Computed values

1. rhombohedral perovskite BaCeO$_3$: GGA-PBE density ρ 6.20 g cm⁻³, energy relative to the most stable decomposition products -35 meV per atom, cohesive energy E$_c$ 6.29 eV per atom [expt.: BaCeO3 (perovskite type, Pnma): density = 6.355 g/cm³ (X-ray cell volume)]
2. Sc$_4$Os$_2$TlGa (I4/mmm, #139): r²SCAN density ρ 9.27 g cm⁻³, cohesive energy E$_c$ 5.21 eV per atom, density of states at the Fermi level 0.30 per eV per atom
3. Eu$_2$TiN$_3$H (Immm, #71): r²SCAN density ρ 7.36 g cm⁻³, energy relative to the most stable decomposition products 165 meV per atom, cohesive energy E$_c$ 4.83 eV per atom, density of states at the Fermi level 0.69 per eV per atom
4. V$_{11}$Pt$_5$ (P-4m2, #115): GGA-PBE density ρ 11.33 g cm⁻³, energy relative to the most stable decomposition products 28 meV per atom, cohesive energy E$_c$ 5.87 eV per atom, density of states at the Fermi level 1.19 per eV per atom